compound  symmetry  functional  hyperbolic bandwidth [eV]  mean interband ε″ (800–2500 nm)
trigonal Mg4Y2Ca3  No. 164  DFT-r2SCAN  0.00  32
orthorhombic Ga4RuLa  No. 63  DFT-r2SCAN  0.00  46
Sc2Pt2Au  P4/mbm  DFT-r2SCAN  0.00  38
rhombohedral In3Te  No. 166  r2SCAN+rVV10  0.00  39
tetragonal Ni4Mg3Sc  No. 123  DFT-r2SCAN  0.00  30
orthorhombic Au2ZrY  No. 38  DFT-r2SCAN  0.00  39
monoclinic RhCa4N  No. 15  DFT-r2SCAN  0.00  14
tetragonal Ga12ZnY3  No. 123  DFT-r2SCAN  0.00  73
orthorhombic In5AuSr2  No. 63  DFT-r2SCAN  0.00  44
orthorhombic Zn2NiZr  No. 59  DFT-r2SCAN  0.00  46
CaMgZn10  Pmmm  DFT-r2SCAN  0.00  48
tetragonal SnGa3Ir4Ca2  No. 115  DFT-r2SCAN  0.00  33